Task: estimate the rev-vdW-DF2 result for the band of the umbrella of SnH3 bonded to Si (one mode per cell) at the reacting site after the step SnH4(g) → SnH3* + H* (at the two atoms of one dimer (bare Si and bare Si)) on clean Si(001)-(2×1) surface (cell area 2.4 nm²) (remark: the product may have lower forms).
Answer: wave number (harmonic) 619 cm-1

Q: What does PBEsol give for the band of the C-O stretch of CO bonded to Mo (the higher in wavenumber of 2 such; one mode per cell) at the reacting site after the step Mo(CO)6 → Mo(CO)5* + CO on α-cristobalite SiO2(101) with 4.9 single silanols per nm² (1.6 nm² cell) (remark: such values missed their lab check in r2SCAN+rVV10; the product may have lower forms)?
A: The wave number (harmonic) is 2096 cm-1.

Q: What does RPBE at r2SCAN's lattice give for a substitutional carbon impurity at the silicon site next to a substitutional oxygen impurity at the nitrogen site (C_Si–O_N) in beta-Si3N4 (P63/m) (charge -1, C1 symmetry, local vibrational mode: the highest of 2, mainly a stretch of N-C, in a phonon gap) (remark: its lab check passed, but had no case like this)?
A: The wave number within the harmonic approximation is 844 cm-1.